formula; symmetry; case; functional; calculated lowest direct bandgap [eV]
C22H12N2O2S; P-1; at 1 GPa; r²SCAN+D3(BJ); 0.915